{"formula": "ordered Hf₀.₅Zr₀.₅O₂", "sg": "Pc, monoclinic", "case": "Oᵢ–W_Hf center, polar orthorhombic phase, Hf and Zr in alternate (001) planes, charge 0, on the O site with 2 Hf at 2.04 to 2.13 Å and 1 Zr at 2.17 Å, atom: W with 7 O at 1.84 to 2.22 Å, part of the defect", "xc": "r2SCAN", "ground-state partial charge on tungsten from Bader analysis [e]": 3.01}
{"formula": "D023 ZrAl₃", "case": "(111) top surface, current along [1-10], single crystal with fully diffuse surfaces, D023 structure", "xc": "r²SCAN + a Boltzmann size-effect model", "remark": "not checked against measurements; its bulk resistivity comes from a calculation that missed its lab check", "ρ_film (5 nm, 295 K) [uOhm cm]": 20.8, "ρ_film (10 nm, 295 K) [uOhm cm]": 15.5, "ρ_film (20 nm, 295 K) [uOhm cm]": 12.2}
{"formula": "180° polarization domain wall on (213̄0) in wurtzite-structure BeO", "case": "an IDB* with a kink every 2½ cells, whose step moves those kinks, at +4% biaxial strain across the polar axis", "xc": "r²SCAN+rVV10", "remark": "this method missed its lab check", "expansion normal to the domain wall [pm]": 3}
{"formula": "gas-phase dissociative electron attachment e⁻ + GeH3(NHMe) → GeH2(NHMe) + H⁻", "xc": "r²SCAN-D4//ωB97X-D3(BJ)", "remark": "not checked against measurements", "reaction threshold energy from thermochemistry at 0 K [eV]": 2.55}
{"formula": "the Σ19 (532)[-111] symmetric tilt grain boundary in L12 Al3Sc", "xc": "PBEsol", "remark": "not checked against measurements", "grain-boundary energy, γ_GB [J/m^2]": 1.092}
{"formula": "aluminum-doped Hf₀.₅Zr₀.₅O₂ in the polar Pca2_1 phase, Al on 6.25% of cation sites with compensating V_O on 1.56% of O sites", "case": "clamped to the polar phase's (111) plane at +1% biaxial strain, in its own lowest orientation, one quasi-random Hf15Zr15Al2O63 cell", "xc": "HSE06 on r²SCAN+rVV10 geometries", "remark": "not checked against measurements", "theoretical band gap (counting any defect levels) [eV]": 5.1}
{"formula": "SiC", "sg": "P6₃mc, hexagonal", "case": "Si primary knock-on atom (PKA), 4H polytype, on one of the polytype's inequivalent sites, bonded to 4 C, 192-atom cell at 0 K, kicked along [-0.2 -0.8 1 0.35], 54° from pointing at a bonded neighbour, on a line that passes 0.7 Å from the Si atom 4.3 Å ahead", "xc": "r²SCAN molecular dynamics", "maximum kinetic energy of any atom other than the PKA at a recoil energy of 35.7 eV [eV]": 5.5, "maximum kinetic energy of any atom other than the PKA at a recoil energy of 42.8 eV [eV]": 9.5, "maximum kinetic energy of any atom other than the PKA at a recoil energy of 51.4 eV [eV]": 15.7, "maximum kinetic energy of any atom other than the PKA at a recoil energy of 61.6 eV [eV]": 24.1, "maximum kinetic energy of any atom other than the PKA at a recoil energy of 67.5 eV [eV]": 29.2, "maximum kinetic energy of any atom other than the PKA at a recoil energy of 74 eV [eV]": 34.9}
{"formula": "alpha-quartz SiO₂", "case": "N_O–C_O center, charge +1, C1 symmetry, local vibrational mode: the 2nd highest of 2, in a phonon gap", "xc": "r2SCAN", "remark": "may lie within the host's longitudinal optical band", "mode kinetic energy fraction on the defect C": 0.59, "mode kinetic energy fraction on the defect N": 0.26, "squared amplitude of the normalized mass-weighted eigenvector on a Si atom 1.94 Å from the defect C": 0.05, "angle between the c axis and the displacement of the defect C atom [deg]": 52}
{"formula": "Mg at the [11̄0]-tilt Σ11 (113) symmetric grain boundary in fcc Cu", "case": "substituting for Cu, 4.72 solute atoms per nm²", "xc": "r2SCAN", "smallest distance between an magnesium atom and any copper atom [Å]": 2.53, "Q_Bader of solute Mg [e]": 1.58, "change in grain boundary normal expansion with respect to the clean boundary [Å]": 0.20}
{"formula": "Tl_i in CDO (SiCOH), CH3/Si = 2/3", "case": "charge +2, Fermi level at mid-gap, mean over cells' lowest sites", "xc": "HSE06 on r²SCAN geometries", "remark": "not checked against measurements; the glass is a bond-switching model; charge or spin leaves the guest in some cells", "solution energy relative to an isolated Tl atom [eV]": 2.26}
{"formula": "N on O's site in amorphous In-Ga-Zn oxide (In:Ga:Zn = 10:1:1)", "case": "at an O site originally bonded to In at 2.09 Å, In at 2.15 Å, In at 2.26 Å, In at 2.42 Å, Fermi level at the conduction band minimum, against ½N2 and ½O2", "xc": "r2SCAN", "remark": "a learned potential made the glass; not checked against measurements, and a related check on crystals missed; one site in one model; includes a lasting rearrangement of the glass", "energy of formation for charge state +1 [eV]": 5.00}
{"formula": "gaseous Ru(CO)3(NCMe)⁺", "case": "doublet, cation of: (acetonitrile)tricarbonylruthenium", "xc": "ωB97X-D3(BJ)", "maximum C-Ru-N angle [deg]": 180}
{"formula": "beta-Si₃N₄", "sg": "P6₃/m, hexagonal", "case": "Siᵢ, in its lowest form at each charge", "xc": "HSE06", "remark": "the supercell may bias an open shell's anisotropy; not checked against measurements", "formation energy change ΔE_form at the VBM for defect charge +1 and a -1.5% hydrostatic change in cell volume [meV]": 103, "formation energy change ΔE_form at the VBM for defect charge +1 and a +1.5% hydrostatic change in cell volume [meV]": -100, "strain-induced shift in formation energy under -2% in-plane biaxial strain on (001), q = +1, E_F = E_VBM [meV]": 421, "strain-induced shift in formation energy under +2% in-plane biaxial strain on (001), q = +1, E_F = E_VBM [meV]": -364, "formation enthalpy change of the defect in charge state +1 with uniaxial loading along [100] to -1% strain, preferred orientation, Fermi energy at the valence-band edge [meV]": 59, "formation enthalpy change of the defect in charge state +1 with uniaxial loading along [100] to +1% strain, preferred orientation, Fermi energy at the valence-band edge [meV]": -54}
{"formula": "BBB_ad → B2_ad + B_ad on Al-terminated γ-TiAl (110)", "xc": "harmonic transition-state theory on optB88-vdW//rev-vdW-DF2", "remark": "the same calculation in rev-vdW-DF2 missed its lab check on barriers; the saddle has no imaginary mode on a rigid slab; the surface itself rearranges", "lg(k_fwd/s⁻¹) at 200 °C": 0.2, "lg(k_fwd/s⁻¹) at 300 °C": 2.4, "lg(k_fwd/s⁻¹) at 400 °C": 4.0, "common logarithm of the rate constant of the back reaction in s⁻¹ per site, at 300 °C and unit coverages": 9.3}
{"formula": "ZnInGaO4", "sg": "R3m", "case": "Ba on Ga's site", "xc": "DD-RSH-CAM", "remark": "a lower state may be missing; this method missed its lab check on levels", "E_ZPL (electron capture, initial charge 0) [eV]": 1.93, "reorganization energy for electron capture by the q = 0 defect [eV]": 1.13, "avg. phonon energy (e⁻ capture at q = 0) [meV]": 44, "lower bound on the Huang–Rhys factor S for electron capture in charge state 0": 25.4, "classical ΔE_b for nonradiative electron capture at charge 0 [eV]": 0.14, "peak emission energy E_em for electron capture at charge 0 (if radiative) [eV]": 0.81}
{"formula": "rutile MgF2", "sg": "P42/mnm", "case": "P on Mg's site", "xc": "DD-RSH-CAM", "max. stable charge state q [e]": 3, "lowest stable charge state [e]": -3}
{"formula": "elementary step CH₃NC(CH₃)(O)NCH₃* → Me-amd* + O* on Ru(0001) (Me-amd = N,N'-dimethylacetamidinate)", "case": "Me-amd: N,N'-dimethylacetamidinate", "xc": "rev-vdW-DF2", "remark": "this method missed its lab check", "activation barrier relative to the adsorbed reactant [eV]": 0.40}
{"formula": "gaseous GaMe2(NHMe)", "case": "name: dimethyl(methylamido)gallium", "xc": "PBE0-D3(BJ)//ωB97X-D3(BJ)", "remark": "not checked against measurements", "IP_ad [eV]": 7.74}
{"formula": "Si(001) 2x1 (rest of the surface covered with Cl)", "case": "reaction Si3H8(g) → SiH(SiH3)2* + H* (dissociative adsorption) at the two atoms of one dimer (bare Si and bare Si), 2.36 nm² cell", "xc": "transition-state theory on rev-vdW-DF2//r²SCAN+rVV10", "remark": "r2SCAN+rVV10 missed its lab check on barriers", "base-10 logarithm of the forward reaction rate constant (s⁻¹) from the adsorbed complex at 800 °C": 11.8, "base-10 logarithm of the forward reaction rate constant (s⁻¹) from the adsorbed complex at 1000 °C": 12.0}
{"formula": "t-phase ZrO₂ (space group P42/nmc) with 6.25 cation% Sc and 3.12 cation% Mo", "case": "stress-free, one quasi-random Zr29Sc2MoO64 cell", "xc": "HSE06", "remark": "not checked against measurements", "shortest lattice parameter of the pseudocubic cell [Å]": 5.075, "intermediate-length cell edge in the pseudocubic setting [Å]": 5.076, "largest pseudocubic lattice parameter [Å]": 5.195}
{"formula": "anatase TiO₂ supercell of 8 formula units with 2 Ti replaced by Sc and 2 Li added interstitially", "case": "lowest arrangement found, stress-free, space group P-1", "xc": "PBEsol", "remark": "not checked against measurements; functionals give different space groups", "wavenumber of the lowest-lying optic mode at the Brillouin-zone centre (26-atom cell, no LO–TO splitting) [1/cm]": 70, "highest long-wavelength optical phonon frequency (26-atom cell, no longitudinal-transverse splitting) [1/cm]": 783}
{"formula": "an extra Mg atom in amorphous Zr2Al2O7", "case": "charge +2, Fermi level at mid-gap, mean over cells' lowest sites", "xc": "DD-PBE0 on r²SCAN geometries", "remark": "not checked against measurements; a learned potential made the glass", "solution energy relative to an isolated Mg atom [eV]": -4.70}
{"formula": "baddeleyite-type (P21/c) HfO₂ with Si substituting 3.12% of the cations and uncompensated vacancies on 1.56% of the O sites", "case": "stress-free, one quasi-random Hf31SiO63 cell", "xc": "r²SCAN+rVV10", "density [g/cm^3]": 9.920, "effective frequency of the polar phonons [1/cm]": 347}
{"formula": "NiSi₂", "sg": "Fm3̄m, cubic", "case": "freestanding 0.93-nm-thick (111)-oriented thin film, 9 atomic layers, both faces Si-terminated and cut 0.78 Å above the next Ni layer, 300 K, current along [10-1]", "xc": "RPBE on rescaled r²SCAN geometries", "remark": "not checked against measurements", "ballistic conductance per unit width [G₀/nm]": 7.33, "area-normalized ballistic conductance [×10¹⁵ S/m²]": 0.599, "ballistic G/A as a fraction of the bulk value": 1.01, "conductivity relative to bulk at the same constant relaxation time": 0.907}